According to DFT (PBEsol), palladium-site gold in Co1 Pd1 Si4 (P4/mmm) (1 of 4 replaced) has an electronic density of states near the Fermi level (within about 0.4 eV) of 0.236 states/eV per atom.